r²SCAN gives TaRu3 (Pm-3m) (+1.5% uniaxial strain along [110], other dimensions held) a density of states within about 0.2 eV of the Fermi level of 1.083 states/eV per atom, a mean Fermi velocity of 4.941 10⁵ m/s, an energy relative to the unstrained cell of 4.846 meV/atom and a uniaxial stress, positive in tension of 7.197 GPa.